DFT results

With rev-vdW-DF2, we obtain for Al(C2H5)3 adsorbed on Al/Co-terminated CoAl(110) precovered with 14.3 Al per nm² (0.91 nm² cell) (remark: an adsorbed state may be short-lived; it may split as it lands) a minimum Al-Al bond length between adsorbate and surface of 2.73 Å, a minimum bond length from adsorbed-species carbon to surface aluminum of 2.07 Å, a largest Al-C bond length inside the adsorbate of 2.47 Å and a longest C-C bond length in the adsorbate of 1.54 Å.
Calculations on the reaction HF(g) → HF(surface, split or whole) on rearranged, initially bare monoclinic ZrO2(001) surface at an adsorbed HF coverage of 0.9 nm⁻² (1.07 nm^2 surface supercell) with r2SCAN+rVV10 (remark: not checked against measurements) yield a mean reaction energy between zero coverage and this coverage of -2.75 eV.
With DFT-r2SCAN, we obtain for Mg_Si in 4H-silicon carbide (P63mc, hexagonal) (4H polytype, charge 0, C3v symmetry, local vibrational mode: the highest of 3, mostly of atoms other than the defect's Mg, in a phonon gap) (remark: its lab check passed, but had no case like this) a harmonic wavenumber of 711 1/cm, a harmonic vibrational frequency (96-site supercell, single k-point) of 692 1/cm, a vibrational frequency in the harmonic approximation with magnesium-26 rather than magnesium-24 in the defect center of 709 1/cm and a harmonic vibrational frequency with carbon-13 substituted for carbon-12 at a neighbouring site 2.06 Å from the defect's magnesium atom of 694 1/cm.
With PBEsol on HSE06 geometries, we obtain for the Au_Si-S_Si complex in diamond cubic silicon (charge 0, spin 1/2, about Cs symmetry, nucleus: Si with 3 Si at 2.32 to 2.34 Å and 1 Au at 2.35 Å, 2.35 Å from the atom with the most spin) (remark: the isotropic part lacks core polarization) a ²⁹Si isotropic hf coupling (A_xx + A_yy + A_zz)/3 of 8.93 MHz and an anisotropic ²⁹Si hyperfine constant b (A∥ = a + 2b) of -0.38 MHz.